Computed values

Randomly distributed substitutional Ge on Al sites in NiAl intermetallic in Pm-3m, #221 (c = 11.8/100 per lattice site, or 24% relative to Al sites only) was studied in GGA-PBEsol, where its rms displacement u_rms of atoms from their lattice sites equals 0.05 Å and its maximum principal strain of any cell against the equal-volume ideal crystal, uncertainty up to 2 percentage points equals 0.4 %. Within GGA-PBEsol, randomly distributed substitutional Ni on Cu sites in CuAl2 intermetallic in I4/mcm, #140 (c = 6.2/100 per lattice site, or 19% relative to Cu sites only) is found to have an rms displacement u_rms of atoms from their lattice sites of 0.04 Å and a maximum principal strain of any cell against the equal-volume ideal crystal, uncertainty up to 2 percentage points of 0.6 %.